Calculated properties

With r2SCAN+rVV10, we obtain for C20H14MnO10 (space group P-1) a site moments (Mn) of 4.14 μB.